First-principles data

According to RPBE, Al impurity at the (21-31) twin boundary of hcp Ru (Γ = 1/0.93 atoms/nm²) (remark: the same calculation in r2SCAN missed its lab check) has a segregation energy at the most stable site, relative to a substitutional site in bulk Ru (negative = favorable segregation) of -0.56 eV.